magnesium tungsten carbide MgW2C3 (space group #194) | DFT (r2SCAN) | energy of formation 0.13 eV per atom
rock-salt TmS | DFT (r2SCAN) | bulk modulus 112 GPa
intermetallic TaW3 (space group #71), (010)-oriented surface | DFT (r2SCAN) | surface energy 3.37 J/m²
BaSr3Sc2Ga2O10 (space group #1) | DFT (r2SCAN) | energy of formation -3.06 eV per atom
rubidium palladium phosphide RbPd2P2 (space group #15) | DFT (r2SCAN) | net moment 0.00 μB per atom
lithium silver niobium oxide Li3AgNb4O12 (space group #204) | hybrid DFT (HSE06) (remark: without LO-TO splitting) | top optical phonon 872 cm⁻¹
Na2Hf2Sb2O (space group #139) | DFT (r2SCAN) | volume 22.5 Å³ per atom
Nb2O3F3 (space group R-3m), (01-15) surface | DFT (r2SCAN) | work function 4.83 eV
La3PdGa3Si2 (space group P-62m) | DFT (r2SCAN) | net moment 0.00 μB per atom
LiMg2Be8AlN8 (space group #149) | hybrid DFT (HSE06) | volume 7.2 Å³ per atom
La2OTe4 (space group #38) | DFT (r2SCAN) | width of the hyperbolic range of photon energy 1.97 eV | chroma C* 27 | lightness L* 74 | redness a* 12 | yellowness b* 24 | least plasma energy over polarisations 0.01 eV
potassium copper neptunium oxide K2CuNpO6 (space group #87) | r²SCAN+U | energy above competing phases 73 meV/atom
Sr3Ca3SnGeS8 (space group #160), wavelength: 580, thickness: 500, diameter: 5, bias: 0, gap: HSE06, bands: semilocal | a photodiode's simulation (drift-diffusion, with HSE06's gap and AMSET on r²SCAN's bands) | photodiode bandwidth 21.12 GHz | quantum efficiency at 580 nm 95 % | bandwidth-efficiency product 20.12 GHz | saturation current density 5257.0 A/cm²
potassium lead thorium fluoride K2Pb3ThF12 (space group #174) | DFT (r2SCAN) | volume 15.7 Å³ per atom
intermetallic RuPt5 (space group #123), (102)-oriented surface | DFT (r2SCAN) | surface energy 1.98 J/m²
Sr2AuO3 (space group Cmcm) | r²SCAN with independent particles and HSE06's gap, where absorption reaches 1 per μm (remark: by direct transitions alone, 0.15 eV above the indirect gap) | photon energy at which absorption reaches 1 per μm 3.07 eV
yttrium aluminum nitride Y3AlN2 (space group #194) | DFT (r2SCAN) | shear modulus 74 GPa | Young's modulus 181 GPa
zirconium niobium vanadium oxide ZrNb2V2O6 (space group #63) | r²SCAN+U | volume 11.3 Å³ per atom
Mg2SiO4 (space group #122) | DFT (r2SCAN) | energy of formation -3.02 eV per atom [experimental value: Mg2SiO4 (Pnma): formation enthalpy -2176.9 kJ/mol (single crystal, 298.15 K, HF solution calorimetry)]
CsGaSBr2 (space group #12), (110)-oriented surface | DFT (r2SCAN) | surface energy 0.06 J/m²
NbOF3 (space group #19) | DFT (r2SCAN) | shear modulus 28 GPa | Young's modulus 67 GPa
Pb4Sn2TaSbO13 (space group P21), temperature: 300 | DFT (r2SCAN) | lattice thermal conductivity in its best direction at 300 K by the Boltzmann equation in r2SCAN 1.02 W/(m K) | mean lattice thermal conductivity with one isotope of each element at 300 K by the Boltzmann equation in r2SCAN 0.97 W/(m K) | share of the heat-carrying phonons' scattering that is by four-phonon collisions at 300 K by the Boltzmann equation in r2SCAN 21.0 % | free path beyond which half of the heat is carried at 300 K by the Boltzmann equation in r2SCAN 0.9 nm | lattice thermal conductivity along a at 300 K by the Boltzmann equation in r2SCAN 0.88 W/(m K) | lattice thermal conductivity along b at 300 K by the Boltzmann equation in r2SCAN 0.99 W/(m K)
monoclinic FePO4 (space group #14) | r²SCAN+U | density 3.01 g/cm³ | energy above competing phases 11 meV/atom [experimental value: density 3.049 g/cm³ (γ, crystal structure)]
BaCaMgIrO6 (space group #216) | a learned potential, harmonic, on a structure that the potential relaxed and DFT didn't | lowest optical phonon at Γ (negative if imaginary) by a learned potential -147 cm⁻¹ | highest phonon at Γ without the LO shift by a learned potential 803 cm⁻¹ | lowest phonon among the waves that double the cell (negative if imaginary) by a learned potential -128 cm⁻¹ | most imaginary phonon (negative, or 0 if there is none) by a learned potential -147 cm⁻¹ | top of the phonon spectrum by a learned potential 803 cm⁻¹
ReAsSe (space group Pmn21), (100) surface | r²SCAN+rVV10 | work function 5.23 eV
gallium vanadium oxide Ga3VO7 (space group #160) | DFT (r2SCAN) | volume 11.9 Å³ per atom
barium copper oxide Ba3Cu26O16 (space group #21) | r²SCAN+U | volume 14.9 Å³ per atom
spinel MgCo2O4 | r²SCAN, quasi-harmonic to first order | mean linear thermal expansion at 300 K by r2SCAN 4.5 10⁻⁶/K | mean linear thermal expansion from 300 to 1000 K by r2SCAN 6.4 10⁻⁶/K | mean Grüneisen parameter at 300 K by r2SCAN 0.95 | thermal pressure coefficient at 300 K by r2SCAN 2.83 MPa/K
GeVO3 (space group #148), temperature: 300 | Boltzmann equation in r²SCAN+U | mean width of the phonons, as a share of their frequency, at 300 K by the Boltzmann equation in r2SCAN+U 1.06 % | share of the lattice thermal conductivity that is tunnelling between modes at 300 K by the Boltzmann equation in r2SCAN+U 1.25 %
ScNi2B2C (space group #139) | linear response in PBEsol | electron-phonon coupling λ 0.92
thallium cadmium zinc telluride Tl8Cd3Zn9Te16 (space group #1) | hybrid DFT (HSE06) | theoretical least direct gap 1.94 eV
ZnThN2 (space group P63/mmc) | hybrid DFT (HSE06) | energy of formation -1.00 eV per atom